{"formula": "TaNb2W4Ru", "sg": "R-3m", "xc": "PBEsol", "bulk modulus [GPa]": 270}
{"formula": "IrAgS₄ (iridium silver sulfide)", "sg": "P2/m, no. 10", "xc": "PBEsol", "bulk modulus [GPa]": 61}
{"formula": "Br₂Cl₄STl₂", "sg": "I4/mmm, no. 139", "xc": "LDA", "bulk modulus [GPa]": 37}
{"formula": "Hf3PdNi2", "sg": "P4/mmm", "xc": "r2SCAN", "bulk modulus [GPa]": 161}
{"formula": "intermetallic TiNbCo₅Ni", "sg": "Pmm2, no. 25", "xc": "PET-OMat-S (machine-learned potential)", "bulk modulus [GPa]": 201}
{"formula": "ScAgSi", "sg": "P-62m", "xc": "MACE-MPA-0 (machine-learned potential)", "bulk modulus [GPa]": 99}
{"formula": "intermetallic Li₃PdGa₂Al₃", "sg": "P6̄2m, no. 189", "xc": "HSE06", "bulk modulus [GPa]": 70}
{"formula": "GeLaMn₂Si", "sg": "I4mm, no. 107", "xc": "PET-OMat-S (machine-learned potential)", "bulk modulus [GPa]": 101}
{"formula": "intermetallic MnPt₃", "sg": "P6₃/mmc, no. 194", "xc": "PBEsol", "bulk modulus [GPa]": 234}
{"formula": "YFe2NiGa4", "sg": "R-3m", "xc": "SevenNet-l3i5 (machine-learned potential)", "bulk modulus [GPa]": 105}
{"formula": "O₈P₂PbZr", "sg": "C2/m, no. 12", "xc": "SevenNet-0 (machine-learned potential)", "bulk modulus [GPa]": 58}
{"formula": "Cu2Ni", "sg": "Cmcm", "xc": "MACE-MPA-0 (machine-learned potential)", "bulk modulus [GPa]": 150}
{"formula": "intermetallic Sr₂Au₃ZnGa₄", "sg": "P4̄m2, no. 115", "xc": "PBEsol", "bulk modulus [GPa]": 76}
{"formula": "NbRuCoGa", "sg": "F-43m", "case": "on the lattice of NbRuCoAl", "xc": "PBEsol", "bulk modulus [GPa]": 230}
{"formula": "intermetallic Nb₂Ti₃V₄", "sg": "P3̄m1, no. 164", "xc": "SevenNet-l3i5 (machine-learned potential)", "remark": "doubtful: it relaxed to a cell whose proportions differ from the given one's by over 8%", "bulk modulus [GPa]": 144}
{"formula": "intermetallic Ni₃Rh₃Al₂", "sg": "Pmmm, no. 47", "xc": "MACE-MPA-0 (machine-learned potential)", "bulk modulus [GPa]": 195}